{"compound": "rutile SnO2", "space_group": "P42/mnm", "system": "complex formed by nitrogen replacing oxygen and nitrogen replacing oxygen, charge +2, spin 1, about C1 symmetry, nucleus: Sn with 4 O at 1.94 to 2.08 Å and 2 N at 2.12 to 2.41 Å, 2.12 Å from the atom with the most spin", "method": "DD-PBE0 on HSE06 geometries", "remark": "the isotropic part lacks core polarization", "isotropic component of the tin-119 hyperfine tensor [MHz]": -124, "anisotropic ¹¹⁹Sn hyperfine coupling constant b (A∥ = a + 2b) [MHz]": -24.8}